Simulation summary

r2SCAN+U gives RbFeIrO6 (space group C2) a depth of the other spin channel's band edge below the valence band maximum of 0.25 eV and an energy of the other spin channel's band edge above the conduction band minimum of 0.06 eV.